{"formula": "HfVSiGe", "sg": "Pmm2", "case": "biaxially strained by +2.4% in the (001) plane", "xc": "PBEsol", "longest Hf bond length in the first coordination shell [Å]": 3.033, "strain component in the direction normal to (001) [%]": -2.565}
{"formula": "HfZrO4", "sg": "Cmmm", "xc": "PBE", "longest Hf bond length in the first coordination shell [Å]": 2.100}